Simulation summary

Calculations on AgInGe2As4 (I-4) with DFT (r2SCAN) yield a shear modulus μ of 31 GPa and a Young's modulus E of 80 GPa.
Calculations on KYMo3O8 (R-3m) with r²SCAN+rVV10 yield a shear modulus μ of 51.7 GPa and a Young's modulus E of 136 GPa.
With DFT (r2SCAN), we obtain for antiperovskite Sc3PbB a shear modulus μ of 72.2 GPa and a Young's modulus E of 168 GPa.
With DFT (r2SCAN), we obtain for CsHgTeO3 (R-3m) a shear modulus μ of 8 GPa and a Young's modulus E of 23 GPa.
With DFT (r2SCAN), we obtain for FeB4 (iron tetraboride) (Pnnm) a shear modulus μ of 207 GPa and a Young's modulus E of 499 GPa.
With DFT (r2SCAN), we obtain for Ta12W12Os5Au3 (Im-3) a shear modulus μ of 125 GPa and a Young's modulus E of 324 GPa.
With r²SCAN+rVV10, we obtain for Te2S4 (C2/m) a shear modulus μ of 9 GPa and a Young's modulus E of 23 GPa.
Calculations on FeAl2 (Fd-3m) with DFT (r2SCAN) yield a shear modulus μ of 66 GPa and a Young's modulus E of 167 GPa.